[PBE0-D3(BJ)/SMD//B3LYP-D4 with no outer waters] the aqueous conversion of [Ta(O2)3(H2O)2]⁻ (distorted dodecahedral, singlet, ligand bound by 6 O) to [Ta(HO2)(O2)2(OH)(H2O)]⁻ (dodecahedral, singlet, ligand bound by 5 O and 1 OH, protonated at coordinated O), balanced by liquid water; ligand, in any protonation state: peroxide (remark: not checked against measurements): standard Gibbs energy change at 25 °C = -0.5 kJ/mol
[LC-ωPBE-D3(BJ)/SMD//B3LYP-D4 with no outer waters] aqueous conversion of [Zn(C2HO4)(H2O)4]⁺ (octahedral, singlet, ligand bound by 2 carboxyl O, protonated at carboxyl O) to [Zn(C2HO4)(H2O)5]⁺ (octahedral, singlet, ligand bound by 1 carboxyl O, protonated at carboxyl O), balanced by liquid water; ligand, in any protonation state: oxalate (remark: not checked against measurements): standard Gibbs energy change at 25 °C = 10.7 kJ/mol
[ωB97M-V/SMD//B3LYP-D4 with no outer waters] the aqueous conversion of [MoO3(C2O4)]²⁻ (distorted trigonal bipyramidal, singlet, ligand bound by 2 carboxyl O) to [MoO3(C2O4)(H2O)]²⁻ (octahedral, singlet, ligand bound by 2 carboxyl O), balanced by liquid water; ligand, in any protonation state: oxalate (remark: not checked against measurements): standard Gibbs energy change at 25 °C = 7.6 kJ/mol
[PBE0-D3(BJ)/SMD//B3LYP-D4 with no outer waters] the aqueous conversion of [PbF2(H2O)] (distorted trigonal pyramidal, singlet) to [PbF2(H2O)2] (seesaw, singlet), balanced by liquid water (remark: not checked against measurements): standard Gibbs energy change at 25 °C = 9.4 kJ/mol
[PBE0-D3(BJ)/SMD//B3LYP-D4 with no outer waters] aqueous conversion of [Al(HP2O7)(OH)(H2O)3]⁻ (octahedral, singlet, ligand bound by 2 phosphoryl O, protonated at phosphoryl O) to [Al(H2P2O7)(OH)2(H2O)2]⁻ (octahedral, singlet, ligand bound by 2 phosphoryl O, protonated at phosphoryl O ×2), balanced by liquid water; ligand, in any protonation state: pyrophosphate (remark: not checked against measurements): standard Gibbs energy change at 25 °C = 5.3 kJ/mol
[ωB97M-V/SMD//B3LYP-D4 with 12 explicit outer waters and a learned potential's vibrations] aqueous conversion of [Zr(C2H2O3)(OH)2(H2O)3] (pentagonal bipyramidal, singlet, ligand bound by 1 alcohol O and 1 carboxyl O) to [Zr(C2H2O3)(OH)2(H2O)2] (octahedral, singlet, ligand bound by 1 alcohol O and 1 carboxyl O), balanced by liquid water; ligand, in any protonation state: glycolate (remark: not checked against measurements; unsure by about 10 kJ/mol): standard Gibbs energy change at 25 °C = 15.0 kJ/mol
[LC-ωPBE-D3(BJ)/SMD//B3LYP-D4 with no outer waters] aqueous conversion of [In(C2F3O2)(H2O)5]²⁺ (octahedral, singlet, ligand bound by 1 carboxyl O) to [In(C2F3O2)(H2O)6]²⁺ (pentagonal bipyramidal, singlet, ligand bound by 1 carboxyl O), balanced by liquid water; ligand, in any protonation state: trifluoroacetate (remark: not checked against measurements): standard Gibbs energy change at 25 °C = 25.1 kJ/mol
[PBE0-D3(BJ)/SMD//B3LYP-D4 with no outer waters] the aqueous conversion of [Sn(C3H4N2)(OH)(H2O)2]⁺ (distorted seesaw, singlet, ligand bound by 1 ring N, protonated at ring N) to [Sn(C3H4N2)(OH)(H2O)]⁺ (trigonal pyramidal, singlet, ligand bound by 1 ring N, protonated at ring N), balanced by liquid water; ligand, in any protonation state: pyrazole (remark: not checked against measurements): standard Gibbs energy change at 25 °C = -5.1 kJ/mol
[LC-ωPBE-D3(BJ)/SMD//B3LYP-D4 with no outer waters] the aqueous conversion of [TiO(OH)4]²⁻ (distorted square pyramidal, singlet) to [TiO2(OH)2]²⁻ (tetrahedral, singlet), balanced by liquid water (remark: not checked against measurements): standard Gibbs energy change at 25 °C = 15.7 kJ/mol
[r2SCAN-D4/SMD//B3LYP-D4 with no outer waters] coordination change from octahedral [GeCl₅(H₂O)]⁻ to trigonal bipyramidal [GeCl₅]⁻ in aqueous medium (spin multiplicity 1 for both), liquid water as the balancing species (remark: not checked against measurements): standard Gibbs energy change at 25 °C = -9.8 kJ/mol
[ωB97M-V/SMD//B3LYP-D4 with no outer waters] aqueous conversion of [CrF2(H2O)3] (square pyramidal, quintet) to [CrF2(H2O)2] (square planar, quintet), liquid water as the balancing species (remark: not checked against measurements): standard Gibbs energy change at 25 °C = -0.1 kJ/mol
[ωB97M-V/SMD//B3LYP-D4 with no outer waters] the aqueous conversion of [YF3(H2O)4] (capped octahedral, singlet) to [YF3(H2O)5] (dodecahedral, singlet), balanced by liquid water (remark: not checked against measurements): standard Gibbs energy change at 25 °C = 8.6 kJ/mol
[LC-ωPBE-D3(BJ)/SMD//B3LYP-D4 with no outer waters] aqueous conversion of [TaF4(OH)2]⁻ (octahedral, singlet) to [TaOF4(H2O)]⁻ (octahedral, singlet), liquid water as the balancing species (remark: not checked against measurements): standard Gibbs energy change at 25 °C = 14.0 kJ/mol
[LC-ωPBE-D3(BJ)/SMD//B3LYP-D4 with no outer waters] aqueous conversion of [TiO(CH4N2O)(OH)2(H2O)2] (distorted octahedral, singlet, ligand bound by 1 carbonyl O) to [TiO(CH4N2O)(OH)2] (tetrahedral, singlet, ligand bound by 1 carbonyl O), balanced by liquid water; ligand, in any protonation state: urea (remark: not checked against measurements): standard Gibbs energy change at 25 °C = -14.0 kJ/mol
[LC-ωPBE-D3(BJ)/SMD//B3LYP-D4 with no outer waters] aqueous conversion of [CoF(OH)(H2O)4]⁺ (octahedral, singlet) to [CoF(OH)(H2O)4]⁺ (octahedral, quintet) (remark: not checked against measurements): standard Gibbs energy change at 25 °C = -1.8 kJ/mol
[ωB97M-V/SMD//B3LYP-D4 with no outer waters] the aqueous conversion of [Zn(C2H4O7P2)(H2O)3]²⁻ (distorted trigonal bipyramidal, singlet, ligand bound by 2 phosphoryl O, protonated at alcohol O) to [Zn(C2H5O7P2)(OH)(H2O)]²⁻ (tetrahedral, singlet, ligand bound by 2 phosphoryl O, protonated at alcohol O and phosphoryl O), balanced by liquid water; ligand, in any protonation state: 1-hydroxyethane-1,1-diphosphonate (remark: not checked against measurements): standard Gibbs energy change at 25 °C = -15.5 kJ/mol